SnPt2S3Se3 in P3m1, -2.4% biaxial strain in the (0001) plane; HSE06+D3; lattice parameter a 3.557 Å; cell parameter along the c axis 17.33 Å; crystallographic density Dx 7.364 g/cm^3; average nearest-neighbour interatomic distance 2.474 Å; shortest Sn nearest-neighbour distance 2.631 Å; largest Sn–ligand distance in the first coordination shell 2.635 Å